* W3MoFe8 (P3m1): r2SCAN atomic volume 12.9 Å3/atom
* Al6Ag2Sr7F34 (C2/m): r2SCAN atomic volume 12.8 Å3/atom